First-principles data

According to r2SCAN, Li2HCl (space group R-3m) has an E_form of -1.17 eV per atom.

At the PBEsol level, SrSb2O2(CO3)2 (space group Ccc2) shows an E_form of -1.75 eV per atom.